Q: What does r2SCAN ΔSCF give for an In atom (with a share of the trapped electrons; neighbours O at 2.10, 2.20, 2.36 and 2.37 Å; nearest metal Ga at 2.64 Å; 2.53 Å from the defect) at interstitial H (charge -1; as a hydroxyl; nearest metals Zn at 2.4 Å, Zn at 2.4 Å, In at 2.5 Å, Ga at 2.6 Å and In at 2.6 Å) in a-InGaZnO4 (cooling rate 270 K/ps) (remark: not checked against measurements; a learned potential made the glass; metals trap two of the electrons, and in HSE06 such forms are almost never as stable as charge +1; without the cell's charged background, about 0.2 eV higher per unit of positive charge)?
A: The In 3d chemical shift in binding energy, referenced to the average of all In sites in the defect-free film is -0.21 eV.